Calculated properties

When the initial uptake of (benzene)(1,3-cyclohexadiene)ruthenium after the inhibitor (dimethylamino)trimethylsilane (100 Pa; a full layer wherever it stays) on clean Ru(0001) vs. amorphous SiO2 with 4.1 OH/nm² (partial pressure of the precursor: 10 Pa) is calculated with transition-state theory on rev-vdW-DF2//r2SCAN+rVV10 (no better than guessing on published processes) (remark: this method missed its lab check on sticking probabilities; first steps on ideal surfaces, not a film's selectivity; one patch of a glass that a learned potential made; the limits are for a further step that takes 1 s or no time; the slab has a lower form; this approach missed its lab check on selectivity; uptake on Ru(0001) may be too high; uptake on SiO2 is rough), the lower estimate of log10 of the relative uptake rate, Ru(0001) vs. SiO2, at T = 150 °C is 39.6, the lower estimate of log10 of the relative uptake rate, Ru(0001) vs. SiO2, at T = 250 °C is 32.1, the upper estimate of log10 of the uptake rate on Ru(0001) relative to SiO2 at 150 °C is 49.3 and the upper estimate of log10 of the uptake rate on Ru(0001) relative to SiO2 at 250 °C is 42.6.